First-principles data

Q: What does MACE-MPA-0 (machine-learned potential) give for La_Y in Ba₂YPdO₆ [Fm3̄m, no. 225] (1 in 4)?
A: The substitutional energy is 0.31 eV.